[HSE06 on r2SCAN+rVV10 geometries] perovskite SrTiO₃:Sn (1 Sn_Ti per 8 f.u.), under stress-free conditions (remark: not checked against measurements): formation energy relative to 0.875 perovskite SrTiO₃ + 0.125 perovskite SrSnO₃ = 22.3 meV per formula unit